First-principles data

Crystal & Space group & System & Theory & Remark & Isolated-ledge energy per unit length extrapolated from vicinal surfaces with 5.4–16.1 Å wide terraces [meV/Å] \\
\hline
copper & Fm$\bar{3}$m, No. 225 & surface step with line direction [1$\bar{1}$0] on the (110) plane, unreconstructed, one layer high & LDA on rescaled PBEsol geometries & the same calculation in r2SCAN+rVV10 missed its lab check; not converged with the slab's thickness or the k-mesh & 2.9 \\